First-principles data

| formula | space group | system | method | remark | result |
|---|---|---|---|---|---|
| O₄₉Te₂₄ | P1, #1 | - | HSE06 | - | theoretical band gap 3.82 eV |
| Ge2TeSe | C2/m | - | r2SCAN+rVV10 | - | volume 26.2 Å³ per atom |
| U2Zr7C5N4 | Immm | - | r2SCAN | - | density 8.64 g/cm³; energy above competing phases 47 meV/atom; cohesive energy 7.32 eV/atom; states at Fermi level 0.40 per eV per atom |
| FLa₂LuMgO₉Si₂ | P1, #1 | - | r2SCAN | - | energy of formation -3.52 eV per atom |
| S₂Sc₅Se₆ | P2₁, #4 | (001) facet | r2SCAN | on (001), O next to Sc, H to Se | barrier to splitting adsorbed H2O in r2SCAN 0.78 eV; transition-state energy for splitting H2O in r2SCAN -0.46 eV; energy of H2O's fragments side by side in r2SCAN -1.28 eV |
| ThCoGe2 | Cmcm | (001) surface, no spin | r2SCAN | - | work function 3.99 eV |
| Al₅Gd₃O₁₂ garnet | - | - | r2SCAN | - | bulk modulus 185 GPa |
| CuMg₄O₅ | Pnnm, #58 | - | r2SCAN+U | - | energy of formation -2.57 eV per atom |